Simulation summary

HSE06 run on Na2BeGeSe2S2 (C2, monoclinic) (remark: doubtful: it includes the strain energy of another functional's geometry) finished: mixing enthalpy with respect to I-4 Na2BeGeSe4 and I-4 Na2BeGeS4 = 4.389 meV per atom